The etch step (*Ge)2SiCl2 + Cl2(g) → (*Ge)SiCl3 + *GeCl (Cl2 breaking the Si-Ge back bond; once the site has reacted with 1 Cl2; Ge in place of two of the site's Si neighbours) on Si(100)-(2×1), with one Cl on each dimer atom (1.18 nm² cell) was studied in rev-vdW-DF2//r2SCAN+rVV10 (remark: r2SCAN+rVV10 missed its lab check on barriers; a lower path may exist; includes the strain of a crowded layer), where its activation barrier relative to the adsorbed state equals 0.49 eV, its energy of the TS referenced to the separated reactants equals 0.34 eV, its transition-state energy relative to the final state, E_TS − E_FS equals 2.69 eV and its overall barrier (largest rise from any state to a later one) equals 0.49 eV.

Within ωB97M-V//r2SCAN+rVV10, the reaction O-H* + (O)2WF4* → (O)3WF3* + HF (later ligand exchange; following O-H* + WF6 → O-WF5* + HF and then O-H* + O-WF5* → (O)2WF4* + HF; the grafted W is bonded to two O of the surface) on a-SiO₂ with 4.1 OH/nm² (lateral cell area of 1.45 nm²) (remark: r2SCAN+rVV10 missed its lab check on barriers; a higher saddle may lie on the way; may be largely strain; one patch of a glass that a learned potential made) is found to have an activation energy of 1.97 eV and a reverse barrier height with respect to the products in their adsorbed state of 0.05 eV.

Within HSE06-D3(BJ)//r2SCAN+rVV10, the reaction SiH3* → SiH2* + H* (decomposition of an adsorbed fragment; the group's H moves to a surface Si atom that is three or more bonds from its site, and its Si atom bonds to a surface Ge atom that is two bonds from its site) at the two atoms of one dimer (Si-SiH3 and Si-H) on otherwise clean Si(001)-2×1, with one Ge atom in the nearest like top site that isn't bonded to the site (2.36 nm² cell) (remark: r2SCAN+rVV10 missed its lab check on barriers; a spin crossing wasn't calculated; a structure isn't fully relaxed) is found to have an activation energy of 1.01 eV and a reverse barrier height E_b,rev of 1.31 eV.

Within RPBE//r2SCAN+rVV10, the etch step Br2(g) → Br (on 1 Hf) + Br (on 2 Hf and 1 O) (Br2 breaking its Br-Br bond) on bare amorphous HfO2 (1.19 nm² cell) (remark: not checked against measurements; a lower path may exist; one patch of a glass that a learned potential made) is found to have a barrier height measured from the initial state of the reaction path of 0.27 eV, an energy of the TS referenced to the separated reactants of 0.29 eV, a transition-state energy relative to the final state, E_TS − E_FS of 0.13 eV and an overall barrier (largest rise from any state to a later one) of 0.29 eV.

Within rev-vdW-DF2//r2SCAN+rVV10, the etch step SF6(g) → F (on 2 Cu) + F (on 3 Cu) + SF4 (on 1 Cu), where the SF4 is held only through its F, with no bond from its S to the surface (SF6 breaking its S-F bond) on clean Cu(111) (A = 0.88 nm² per surface cell) (remark: not checked against measurements; a structure isn't fully relaxed) is found to have an activation barrier relative to the adsorbed state of 0.26 eV, an energy of the TS referenced to the separated reactants of 0.09 eV, a transition-state energy relative to the final state, E_TS − E_FS of 2.03 eV and an overall barrier (largest rise from any state to a later one) of 0.26 eV.

The reaction Sb (second layer) + Si (top layer) → Sb (top layer) + Si (second layer) (direct exchange between the top two layers; the two bonded atoms swap places directly, with no adatom or vacancy to help) on clean strained-Si (001) surface (2×1, −3.0% in-plane strain) (lateral cell area of 2.22 nm²) was studied in RPBE//r2SCAN+rVV10 (remark: not checked against measurements), where its activation energy equals 0.39 eV, its reverse barrier height E_b,rev equals 1.65 eV and its overall energy barrier (largest rise from any state to a later one) equals 0.43 eV.

Within r2SCAN+rVV10, the reaction Ge-H* + SiMe3(NMe2) → Ge-NMe2* + SiHMe3 (SiMe3(NMe2) = (dimethylamino)trimethylsilane) on H-passivated Ge(100)-2×1 with each dimer atom bonded to one H (slab cell with a surface area of 1.28 nm²) (remark: this method missed its lab check on barriers) is found to have an activation energy from the adsorbed state of 1.53 eV and a transition-state energy referenced to the reactants at infinite separation of 1.07 eV.

The etch step (*N)2(*NH)Si(NH2) + HF(g) → (*N)2(*NH)SiF + NH3(g) (HF replacing NH2) on β-Si₃N₄(0001) with surface densities of 6.0 NH₂/nm² and 6.0 NH/nm² (A = 1.50 nm² per surface cell) was studied in HSE06-D3(BJ)//r2SCAN+rVV10 (remark: r2SCAN+rVV10 missed its lab check on barriers), where its activation barrier relative to the adsorbed state equals 1.12 eV, its energy of the TS referenced to the separated reactants equals 0.40 eV and its energy barrier of the back reaction from the adsorbed products equals 1.60 eV.

Within ωB97M-V//r2SCAN+rVV10, the reaction O-H* + HBpin → O-B(pin)* + H2 (HBpin = pinacolborane) on amorphous Al2O3 with 7.2 OH per nm² (1.11 nm² cell) (remark: r2SCAN+rVV10 missed its lab check on barriers; a higher saddle may lie on the way; includes a surface proton's move; one patch of a glass that a learned potential made; other bonds change too; the slab has a lower form) is found to have an activation energy from the adsorbed state of 1.06 eV.

Within optB88-vdW//r2SCAN+rVV10, the reaction [C6H6N]* + Ru(tmm)(CO)3 → [C6H6N]Ru(tmm)(CO)2* + CO (Ru(tmm)(CO)3 = tricarbonyl(trimethylenemethane)ruthenium) at a full inhibitor layer of aniline (bound by aniline → C6H6N* + ½ H2; 4.5 per nm²) on bare TiN(100) (1.78 nm² cell) (remark: not checked against measurements; from a constrained structure, not a true saddle; its electronic state is in doubt) is found to have an activation energy from the adsorbed state of 5.80 eV.

The reaction SiH2* → SiH* + H* (decomposition of an adsorbed fragment; the group's H moves to a surface Si atom that is two bonds from its site) bridging the two atoms of one dimer (Si and Si) on otherwise clean silicon (001)-2×1 surface with one phosphorus atom just beneath the site (lateral cell area of 2.36 nm²) was studied in r2SCAN+rVV10 (remark: this method missed its lab check on barriers), where its activation energy equals 0.72 eV and its reverse barrier height E_b,rev equals 0.89 eV.